Calculated properties

Compound; Space group; Case; Functional; Remark; Result
H-saturated Si(100)-2×1 (two H per dimer, one on each Si); -; band of the Si-H stretch of SiH bonded to three Si (one mode per cell) at the reacting site before the step Si-H* + SiPh(OMe)3 → Si-SiPh(OMe)2* + MeOH, 1.2 nm² cell; rev-vdW-DF2; not checked against measurements; surface-normal component of the infrared intensity per cell 17 km/mol
amorphous 2:3:1 indium-gallium-zinc oxide; -; In atom (bonded to 5 O at 2.05 to 2.36 Å), defect-free, quenched sample 4; HSE06 on r2SCAN geometries; "such values missed their lab check, which had only other elements; a learned potential made the glass"; ¹¹⁵In quadrupolar coupling constant C_Q 265 MHz
bixbyite In2O3; Ia-3; N on O's site next to Ti on In's site, charge +3, spin 1/2, on the In site with 6 O at a mean 2.19 Å, about C1 symmetry, nucleus: Ti with 5 O at 1.94 to 2.00 Å and 1 N at 1.97 Å, part of the defect, 1.97 Å from the atom with the most spin; r2SCAN on HSE06 geometries; "transition-metal guests' couplings missed their lab check; in a test radical the isotropic part was over 25% off the all-electron value"; "⁴⁷Ti isotropic hyperfine coupling constant 5.42 MHz; ⁴⁷Ti anisotropic hyperfine coupling b (A∥ = a + 2b) 0.33 MHz"
amorphous 2:1:3 indium-gallium-zinc oxide; -; "O atom (bonded to 2 Ga and 1 Zn; to 1 Ga and 2 Zn without the defect; 2.25 Å from the defect) at an O vacancy (charge +2; the missing O was bonded to 2 Ga and 2 Zn; nearest metals Ga at 1.9 Å, Zn at 2.4 Å, Ga at 2.4 Å, Zn at 2.5 Å and Zn at 3.6 Å)"; DFT (r2SCAN); "not checked against measurements; a learned potential made the glass; includes a lasting rearrangement of the glass; without the cell's charged background, about 0.2 eV higher per unit of positive charge; with the core hole its sign may differ"; "initial-state O 1s binding energy relative to the average for oxygen in the defect-free film 0.12 eV; initial-state O 1s core-level binding energy shift relative to the same atom in the defect-free structure 0.34 eV"
monoclinic HfO2; -; Ca_Hf-S_O associate, charge +1, spin 1/2, on the O site with 3 Hf at a mean 2.08 Å, about C1 symmetry, nucleus: Ca with 6 O at 2.15 to 2.42 Å and 1 S at 2.68 Å, part of the defect, 2.68 Å from the atom with the most spin; r2SCAN on HSE06 geometries; this charge is never the stable one; "CQ(⁴³Ca) -3.36 MHz; Voronoi atomic spin population ρ 0.020 electrons"
wurtzite AlN alloyed with Mg and Ti at 8.33% and 8.33% of the cation sites, respectively; -; (0001) film at +3% biaxial strain, one quasi-random Al40Mg4Ti4N48 cell, uniform polarization reversal through the layered hexagonal structure; HSE06 on r2SCAN+rVV10 geometries; -; calculated bandgap (at the transition state) 2.30 eV
gas-phase dissociation SiH(NMe2)3⁺ → SiH(NMe2)2 + NMe2⁺ (rearranged); -; -; ωB97M-V//ωB97X-D3(BJ); not checked against measurements; ΔE_diss(0 K) 2.53 eV
O-O-bond-conserving cleavage of the Si-N bond of Si(NHSiH3)2(OH)-NHSiH3 by H2O2 in water (cluster model of silicon nitride); -; 3 further explicit waters, etchant at 1 mol/L, associative path; ωB97M-V/C-PCM//B3LYP-D4; "this method missed its lab check; the change with temperature is unreliable; ωB97M-V's Si-N barriers are far below those from measured etch rates"; decadic logarithm of the Eyring–Polanyi rate per bond in s⁻¹ at 80 °C with etchant at 1 mol dm⁻³ -3.2
Si2N2O; Cmc21, No. 36; F_O-F_O associate, charge -1, spin 1/2, about Cs symmetry, nucleus: Si with 3 N at 1.74 to 1.77 Å, 2.94 Å from the atom with the most spin, mean of 2 alike; hybrid DFT (HSE06); "this charge is never the stable one; the isotropic part lacks core polarization"; "²⁹Si A-tensor principal component of least magnitude -9.86 MHz; intermediate-magnitude principal value of the ²⁹Si hyperfine tensor -11.1 MHz; ²⁹Si HF tensor principal value Aii (largest in magnitude) -13.1 MHz"
the reaction Sc(Me-amd)Cp2* → Sc(Me-amd)(Cp)* + (Cp)* on Al/Sc-terminated Al3Sc(111) precovered with 6.9 H per nm²; -; 2.03 nm² cell, Me-amd: N,N'-dimethylacetamidinate; harmonic transition-state theory on r2SCAN+rVV10//rev-vdW-DF2; "the same calculation in rev-vdW-DF2 missed its lab check on clean surfaces' barriers; the search may have missed a lower arrangement of the layer; the barrier may be far too high, as the top wasn't joined to the reactant; no saddle, as the path falls straight to the products; may be too fast, as any rise to the separated fragments isn't counted"; "base-10 logarithm of the forward reaction rate constant in s⁻¹ at 200 °C 2.7; base-10 logarithm of the forward reaction rate constant in s⁻¹ at 300 °C 4.2; base-10 logarithm of the forward reaction rate constant in s⁻¹ at 400 °C 5.2"
rutile TiO2; P42/mnm; W on Ti's site, net spin 0 μB at charge +2 and 1 μB at charge +1; hybrid DFT (HSE06); depends on the cell's size; "generalised configuration coordinate offset ΔQ between the +2 and +1 charge states 3.28 amu^½ Å; maximum displacement of any atom between the q = +2 and q = +1 geometries 0.16 Å"
breaking of the Ga-N bond in a cluster model of GaN, Ga(OH)2(H2O)-NHGa(OH)2(H2O), on reaction with H2PO4⁻ in the aqueous phase; -; 3 further explicit waters, etchant at 1 mol/L, a path on which the metal first binds the new group; PBE0-D3(BJ)/SMD//B3LYP-D4; "this method missed its lab check; includes the metal's uptake of water; the metal may hold too few waters; forms with a further bridge, which can be much lower, were left out"; ΔG of TS1 for Ga-O bond formation at 25 °C with respect to the separate reactants -2.3 kJ/mol
bimolecular gas-phase exchange InH2Cl + AlH3 → InH3 + AlH2Cl; -; -; ωB97X-D3(BJ); -; "In-H bond length in the first product (bond formed by the reaction) 1.72 Å; BO_Mayer(In–H) of the new bond in product 1 0.96; partial atomic charge (Hirshfeld) on In in product 1 0.45 e; r_Al–Cl (new bond in product 2) 2.10 Å; MBO(Al–Cl) for the new bond in the second product 1.18; charge on the aluminum centre in the second product by Hirshfeld partitioning 0.52 e"
gas-phase ion-pair formation e⁻ + AsMe2Ph → AsMe2⁺ + Ph⁻ + e⁻; -; -; CCSD(T)//ωB97X-D3(BJ); not checked against measurements; thermochemical onset at 0 K 10.01 eV
extra Be atom in organosilicate glass (SiCOH) with CH2 as a quarter of its bridges; -; charge +2, Fermi level at mid-gap, mean over cells' lowest sites; DD-PBE0 on r2SCAN geometries; "not checked against measurements; the glass is a bond-switching model"; formation energy with μ_Be set to the energy of an isolated Be atom -2.29 eV
bare (0001) surface of α-Al2O3; -; ligand transfer O* + TiF4 → O-TiF3* + F*, which hands F to a top Al atom (originally bonded to 3 O), 1.37 nm² cell; r2SCAN+rVV10; -; "Bader charge of the reacting O at the TS -1.57 e; Bader charge of the reacting Al at the TS 2.59 e; Bader charge of the reacting Ti at the TS 2.40 e; Bader charge of the reacting F at the TS -0.87 e"
HNEt2 adsorbed on Ir(111), with a quarter layer of O in fcc hollows (2×2); -; coverage 0.98 per nm², intact; r2SCAN+rVV10; -; "substrate deformation energy E_def,sub 0.22 eV; distortion energy of the adsorbate, E_dist,ads 0.20 eV; adsorbate-surface interaction energy E_int at the adsorbed geometry -2.23 eV; nonlocal vdW term of the adsorption energy -0.59 eV"
HfZrO4; Pc; C on O's site next to Y on Hf's site, polar orthorhombic phase, Hf and Zr in alternate (001) planes, charge 0, spin 1/2, on the O site with 2 Hf and 2 Zr at a mean 2.19 Å, about C1 symmetry, nucleus: Zr with 7 O at 1.99 to 2.28 Å, 4.54 Å from the atom with the most spin; PBEsol on HSE06 geometries; "this charge is never the stable one; the sign means little, as η is near 1"; ⁹¹Zr quadrupole coupling constant CQ -29.9 MHz
Si(001)-2×1 topped by a layer of Ge and otherwise clean; -; "reaction Ga(C2H5)2* → GaC2H5* + H* + C2H4(g) (β-hydride elimination; the group's β H atom goes to a surface Ge atom that is three or more bonds from its site) at the two atoms of one dimer (Ge-Ga(C2H5)2 and Ge-H), 2.36 nm² cell"; transition-state theory on RPBE//r2SCAN+rVV10; "not checked against measurements; the surface rearranged as it relaxed"; "log10 of the barrier-crossing rate constant (k in s⁻¹) at 400 °C 6.3; log10 of the barrier-crossing rate constant (k in s⁻¹) at 600 °C 7.7; log10 of the barrier-crossing rate constant (k in s⁻¹) at 800 °C 8.6; log10 of the barrier-crossing rate constant (k in s⁻¹) at 1000 °C 9.2"
amorphous In-Zn oxide (In:Zn = 1:5); -; "Zn atom (neighbours O at 1.90, 1.99 and 2.10 Å; H at 1.61 Å; nearest metal Zn at 2.63 Å; 1.61 Å from the defect) at an O vacancy holding one H (charge +1; as H on metal; the missing O was bonded to 1 In and 3 Zn; nearest metals Zn at 2.1 Å, Zn at 2.2 Å, Zn at 2.4 Å, In at 2.4 Å and Zn at 3.1 Å)"; DFT (r2SCAN); "not checked against measurements; a learned potential made the glass; without the cell's charged background, about 0.2 eV higher per unit of positive charge; with the core hole its sign may differ"; "initial-state Zn 1s binding energy relative to the average for zinc in the defect-free film 0.72 eV; initial-state Zn 1s core-level binding energy shift relative to the same atom in the defect-free structure -0.17 eV"
P atom inserted into amorphous Ti42Si8N50; -; relaxed from the largest voids, mean over sites; DFT (r2SCAN); "not checked against measurements; a learned potential made the glass; the glass settled further at some sites"; heat of solution relative to bulk P -0.35 eV
Rh(111) (clean); -; band of the symmetric Ti-Cl stretch of Cl bonded to Rh and Ti (one mode per cell) at the reacting site before the step TiCl3* → TiCl2* + Cl* (earlier: TiCl4 dissociates at its bond to Cl), 1.0 nm² cell; rev-vdW-DF2; -; average length of the stretching bonds 2.312 Å
polar orthorhombic (Pca21) HfO2 with Ba on 6.25% of the cation sites and Nb on 12.5% of the cation sites; -; stress-free, one quasi-random Hf26Nb4Ba2O64 cell, uniform polarization reversal with the polar and spacer layers swapping roles; r2SCAN+rVV10; -; "mean anion–cation relative displacement 0.543 Å; mean effective charge of an anion over its switching displacement -1.93 e"
amorphous In-Ga-Zn oxide (In:Ga:Zn = 4:1:1); -; "In atom (bonded to 5 O; 2.58 Å from the defect) at interstitial H (charge -1; as a hydroxyl; nearest metals Ga at 2.5 Å, Ga at 2.5 Å, In at 2.6 Å, In at 2.7 Å and In at 2.8 Å)"; LAK on r2SCAN geometries; "such values missed their lab check, which had only other elements; a learned potential made the glass; the structure isn't a minimum in HSE06; metals trap two of the electrons, and in HSE06 such forms are almost never as stable as charge +1"; ¹¹⁵In quadrupolar coupling constant C_Q 216 MHz